DFT results

1. NiRuAl2 [P4/mmm, #123]: PBEsol ρ(300 K) for 8 nm × 8 nm wire 22.4 μΩ·cm
2. (SF3)(BF4) [P31]: HSE06+D3 theoretical energy gap 7.9 eV
3. Ba2MoO5(101) surface [P4mm, #99]: r2SCAN surface energy 0.5 J/m²
4. CsLaCuTe3 [Cmcm, #63]: r2SCAN width of the transparency window above the lowest plasmon 0.00 eV, spectral bandwidth of optical hyperbolicity 0.29 eV, chroma C* 15, color coordinate L* 51, a* value -1, CIELAB b* -15
5. CrKr2F10 [R-3m, #166]: r²SCAN+rVV10 cell volume per atom 24 Å^3/atom
6. NaSr2Ge2 [P4/mbm, #127]: r2SCAN bulk modulus 32 GPa
7. Cs4Cu6O5 [P-62c, #190]: r²SCAN+U modulus of rigidity 9 GPa, Young modulus 24 GPa
8. Dy2S3 [R-3c]: r2SCAN (remark: 4f levels left out) theoretical Kane energy parameter of the lowest vertical band-to-band transition 0.56 eV
9. β-NaGaO2, temperature: 300: HSE06 c-axis κl at room temperature obtained by solving the BTE at the HSE06 level 10.16 W/m-K
10. Rb2PtF6(10-10) surface [P-3m1, #164]: r2SCAN surface energy 0.2 J/m²
11. AlGe2P [Pmm2, #25], temperature: 300: Boltzmann equation in PET-MAD, on a structure that the potential relaxed and DFT didn't directionally averaged lattice contribution to the thermal conductivity at room temperature (MLFF + BTE) 22.69 W/m-K, BTE-calculated κ_latt in the direction of easiest heat flow at room temperature (ML interatomic potential) 30.56 W/m-K, lattice thermal conductivity along the least conductive direction at room temperature (BTE, machine-learned potential) 15.73 W/m-K, max/min LTC anisotropy at room temperature (MLIP-BTE) 1.94, orientation-averaged phonon thermal conductivity at room temperature excluding phonon-isotope scattering (BTE with MLIP force constants) 24.37 W/m-K, phonon ⟨Γ/ω⟩ at room temperature (MLIP, BTE) 0.40 %
12. Li2In2AlGe2As [Imm2, #44], gap: HSE06, wavelength: 365, period: 100, width: 30, height: 150: Meep, on r²SCAN with the gap of HSE06 extinction ratio of the wire-grid polarizer at 365 nm 62.2 dB, transmittance of the wire-grid polarizer at 365 nm 57 %